{"formula": "CdS2Zn", "sg": "P-4m2, no. 115", "case": "(110) in-plane biaxial strain of -0.5%", "xc": "DFT-PBE", "E(ε) − E(0) [meV/atom]": 0.309, "average in-plane stress (tensile positive) [GPa]": -0.333}